Simulation summary

[RPBE] ScTiGa₄ (space group I-4m2), (001) surface plane: adsorption energy of N by RPBE = -1.13 eV
[RPBE] Rb₄P₃ (space group Cmcm), (021) surface plane (remark: relaxed again to a c axis 8% longer than its try's): adsorption energy of N by RPBE = 0.16 eV
[RPBE] Ti5Ge4 (space group Pnma) (remark: −2.37 eV on another face): adsorption energy of N by RPBE = -1.40 eV
[RPBE] Ba₄As₂Te (space group I-42d), (100) surface plane: adsorption energy of N by RPBE = 1.06 eV